B20 CoSi (space group P2₁3) was studied in PBE, where its E_form equals -0.61 eV/atom. Measurements on CoSi (P213) find a formation enthalpy of -24 kcal/mol (FeSi type).